Compound  Symmetry  Case  Functional  Result
Na2GaAlSn4  P21  temperature: 900, bands: hse06, carriers: electrons, doping: 19  AMSET without the carriers' screening of phonons (r²SCAN's bands fitted to HSE06's, with spin-orbit coupling)  relative contribution of polar optical phonons to electron scattering in the pure crystal at 900 K 90 %; polar optical phonon scattering rate of electrons in the pure crystal at 900 K 27.5 per ps; thermoelectric power from AMSET for 10¹⁹ electrons/cm³ at 900 K -265 uV/K
CaMg4SnBi2  R-3m  temperature: 900, bands: hse06, carriers: electrons, doping: 19  AMSET without the carriers' screening of phonons (r²SCAN's bands fitted to HSE06's, with spin-orbit coupling)  relative contribution of polar optical phonons to electron scattering in the pure crystal at 900 K 85 %; polar optical phonon scattering rate of electrons in the pure crystal at 900 K 93.9 per ps; electron conductivity σn at 900 K (10¹⁹ electrons/cm³, AMSET) 125 S/cm; thermoelectric power from AMSET for 10¹⁹ electrons/cm³ at 900 K -277 uV/K
thallium nickel oxide (Tl2Ni2O7)  C2  -  AMSET without the carriers' screening of phonons (r²SCAN's bands fitted to HSE06's, with spin-orbit coupling)  relative contribution of polar optical phonons to electron scattering in the pure crystal at 900 K 92 %; n-type power factor anisotropy at 900 K (AMSET, best-axis peak over worst-axis value at the same doping) 2.1; (S²σ)_max along the best-performing axis (n-type, T = 900 K, AMSET) 6.7 μW/(cm K²); electron conductivity σn at 900 K (10¹⁹ electrons/cm³, AMSET) 2 S/cm; electron mobility at n = 10¹⁹ cm⁻³ and 900 K (AMSET) 1 cm²/Vs
marcasite-type ruthenium diantimonide  -  -  AMSET without the carriers' screening of phonons (r²SCAN's bands fitted to HSE06's, with spin-orbit coupling)  relative contribution of polar optical phonons to electron scattering in the pure crystal at 900 K 92 %; n-type power factor anisotropy at 900 K (AMSET, best-axis peak over worst-axis value at the same doping) 2.9; (S²σ)_max along the best-performing axis (n-type, T = 900 K, AMSET) 42.5 μW/(cm K²); electron conductivity σn at 900 K (10¹⁹ electrons/cm³, AMSET) 65 S/cm; electron mobility at n = 10¹⁹ cm⁻³ and 900 K (AMSET) 26 cm²/Vs
scandium selenide (ScSe2)  C2/m  -  AMSET without the carriers' screening of phonons (r²SCAN's bands fitted to HSE06's, with spin-orbit coupling)  relative contribution of polar optical phonons to electron scattering in the pure crystal at 900 K 98 %; n-type power factor anisotropy at 900 K (AMSET, best-axis peak over worst-axis value at the same doping) 3.5; (S²σ)_max along the best-performing axis (n-type, T = 900 K, AMSET) 25.2 μW/(cm K²); electron conductivity σn at 900 K (10¹⁹ electrons/cm³, AMSET) 20 S/cm; electron mobility at n = 10¹⁹ cm⁻³ and 900 K (AMSET) 13 cm²/Vs
lanthanum bismuth telluride (LaBi3Te6)  C2/m  temperature: 900, bands: hse06, carriers: electrons, doping: 19  AMSET without the carriers' screening of phonons (r²SCAN's bands fitted to HSE06's, with spin-orbit coupling)  relative contribution of polar optical phonons to electron scattering in the pure crystal at 900 K 92 %; polar optical phonon scattering rate of electrons in the pure crystal at 900 K 203.9 per ps; thermoelectric power from AMSET for 10¹⁹ electrons/cm³ at 900 K -278 uV/K